HSE06 gives HgScIO6 (space group P-31c) a calculated minimum direct band gap of 2.82 eV and a calculated fundamental gap including spin–orbit effects of 2.57 eV.
revTPSS predicts that C1 Ge7 In8 O28 (space group P1, No. 1) has a net magnetization of 0.00 μ_B/atom.